{"compound": "Rh3Sn2Ge", "space_group": "Cmcm", "method": "r²SCAN", "elastic stiffness constant C44 [GPa]": 98.5, "elastic stiffness constant C55 [GPa]": 88.6, "elastic stiffness constant C66 [GPa]": 16.5}
{"compound": "Sr2VWO6", "space_group": "Fm-3m", "method": "r²SCAN+U", "ΔEf [eV atom⁻¹]": -2.86}
{"compound": "AgGa5Al2", "space_group": "P1", "method": "r²SCAN", "plasma energy [eV]": 7.48, "r.m.s. Fermi speed [×10⁵ m/s]": 10.7, "ρ0λ product [×10⁻¹⁶ Ω m²]": 10.2, "ħω_p,min [eV]": 6.69, "maximum Drude plasma frequency [eV]": 8.24, "ρ0λ along the best axis [×10⁻¹⁶ Ω m²]": 8.50}
{"compound": "MnCu4Zn3", "space_group": "R-3m", "method": "r²SCAN", "incompressibility [GPa]": 128}
{"compound": "La4Ir2Se", "space_group": "R-3m", "method": "r²SCAN+rVV10", "ħω_p (intraband, unscreened) [eV]": 1.15, "minimum Drude plasma frequency over polarization directions [eV]": 0.84, "lowest volume plasmon energy Ep [eV]": 10.89, "total solar absorptance of an opaque surface [%]": 52, "daylight transmittance of a 10 nm film [%]": 52, "width of the hyperbolic region [eV]": 0.00}
{"compound": "TeSe2", "space_group": "C2", "method": "r²SCAN+rVV10", "valence-band separation Ev1 − Ev2 [eV]": 0.02}
{"compound": "La3AsO3", "space_group": "C2/m", "method": "r²SCAN", "electron mass 3° off the ab-plane normal [mₑ]": 0.89, "electron effective mass me* at 3° from a [mₑ]": 1.6, "electron effective mass along b [mₑ]": 2.3}
{"compound": "Ce2TeF4", "space_group": "R-3m", "method": "r²SCAN+U", "number of electrons in occupied 5d states per Ce atom": 1.2, "occupied Ce 5d band center relative to the valence band maximum [eV]": -5.01, "number of electrons in occupied 4f states per Ce atom": 1.2, "occupied Ce 4f band center relative to the valence band maximum [eV]": -0.63, "number of electrons in occupied 5s states per Te atom": 1.7, "occupied Te 5s band center relative to the valence band maximum [eV]": -10.15}
{"compound": "RbMgSbS3", "space_group": "P21/m", "method": "r²SCAN+rVV10", "⟨V_Bader⟩(Rb) [Å^3]": 28.0, "⟨V_Bader⟩(Mg) [Å^3]": 6.2, "⟨V_Bader⟩(Sb) [Å^3]": 23.3, "⟨V_Bader⟩(S) [Å^3]": 34.9}
{"compound": "ScTiMo2C3", "space_group": "Cm", "method": "r²SCAN", "⟨V_Bader⟩(Sc) [Å^3]": 9.5, "⟨V_Bader⟩(Ti) [Å^3]": 9.2, "⟨V_Bader⟩(Mo) [Å^3]": 15.3, "⟨V_Bader⟩(C) [Å^3]": 12.0}
{"compound": "La8Co3", "space_group": "R-3", "method": "r²SCAN", "plasma energy [eV]": 1.77, "r.m.s. Fermi speed [×10⁵ m/s]": 2.04, "ρ0λ product [×10⁻¹⁶ Ω m²]": 34.7, "ħω_p,min [eV]": 1.71, "maximum Drude plasma frequency [eV]": 1.89, "ρ0λ along the best axis [×10⁻¹⁶ Ω m²]": 32.0}
{"compound": "RbTl2PuF6", "space_group": "P21/c", "method": "r²SCAN+U", "E_hull [meV per atom]": 67, "crystal density [g/cm³]": 6.53}
{"compound": "PbHfBr6", "space_group": "C2/m", "method": "r²SCAN with spin–orbit coupling", "magnitude of the valence-band spin splitting [meV]": 0.00, "valence-band spin-splitting coefficient α [eV Å]": 0.00, "conduction-band spin splitting Δc [meV]": 0.00, "conduction band spin splitting parameter αc [eV Å]": 0.00}
{"compound": "BaCaZr8(PO4)12", "space_group": "P-1", "method": "r²SCAN", "size of the Ca NMR quadrupolar coupling CQ [MHz]": 4.64, "highest-frequency Ca NQR line [MHz]": 0.990}
{"compound": "SrPtRhO6", "space_group": "P312", "method": "r²SCAN", "maximum spin moment within an atomic sphere [Bohr magnetons]": 0.91}
{"compound": "V4O7F5", "space_group": "P1", "method": "r²SCAN+U shifted to the HSE06 gap", "static refractive index n(0)": 2.13, "electronic contribution to the dielectric constant": 4.52, "real part of the complex refractive index at 589 nm": 2.36, "birefringence Δn at long wavelengths": 0.730, "birefringence (λ = 589 nm)": 1.150, "direct absorption edge (α = 1 μm⁻¹) [eV]": 2.57}
{"compound": "Cs2Se3S2", "space_group": "C2/m", "method": "r²SCAN+rVV10", "ħω_p (intraband, unscreened) [eV]": 1.70, "minimum Drude plasma frequency over polarization directions [eV]": 0.08, "total solar absorptance of an opaque surface [%]": 73, "daylight transmittance of a 10 nm film [%]": 58, "width of the hyperbolic region [eV]": 0.79, "average interband dielectric loss factor ε″ over the 800–2500 nm band": 1.7}
{"compound": "KAg3ZrS4", "space_group": "P-43m", "method": "r²SCAN+rVV10", "V/N [Å³/atom]": 26.8}
{"compound": "Na2ZnSi2S6", "space_group": "Cc", "method": "r²SCAN shifted to the HSE06 gap", "direct absorption edge (α = 1 μm⁻¹) [eV]": 4.54, "computed energy difference ΔE (absorption onset minus band gap) [eV]": 0.21, "direct absorption edge (α = 10 μm⁻¹) [eV]": 4.90, "α_direct at λ = 589 nm [per μm]": 0.00, "ideal solar cell efficiency for a 0.5 μm thick absorber with direct absorption only [%]": 0.0}
{"compound": "MnFeIrGa", "space_group": "F-43m", "method": "r²SCAN", "reflectivity at 450 nm [%]": 54, "reflectivity at 550 nm [%]": 50, "reflectivity at 633 nm [%]": 51, "reflectivity at 650 nm [%]": 51}
{"compound": "CsVSe2S", "space_group": "P-1", "method": "r²SCAN+rVV10", "E_hull [meV per atom]": 4, "E_coh per atom [eV atom⁻¹]": 3.96, "crystal density [g/cm³]": 4.33}
{"compound": "Li6AmO6", "space_group": "R-3m", "method": "r²SCAN", "energy offset ΔE to the next same-spin valence band [eV]": 0.00}
{"compound": "BaAg2Te2", "space_group": "I4/mmm", "method": "r²SCAN+rVV10 shifted to the HSE06 gap", "real part of the refractive index at 589 nm with the electric field perpendicular to c": 3.18, "index of refraction for c-polarized light (589 nm)": 4.27}
{"compound": "SrCdF4", "space_group": "I41/a", "method": "r²SCAN", "mn* parallel to the (001) plane [mₑ]": 0.54, "electron effective mass along [001] [mₑ]": 0.52}